Compound  Space group  System  Functional  Remark  Result
rhombohedral Mg5SSeTe3  R3m, #160  +0.8% [0001] uniaxial strain  r²SCAN  -  calculated electronic band gap 2.3 eV
In5GaP4Bi2  P3m1  -  PBEsol  -  formation energy from the elements 0.0 eV atom⁻¹
tetragonal VPd2Cu  I4/mmm, #139  -  BLYP  -  net spin moment 0.0 Bohr magnetons per atom
orthorhombic PbAl2SnO6  Amm2, #38  -  LAK  doubtful  harmonic mean of the directional hole effective masses 1.274 m_e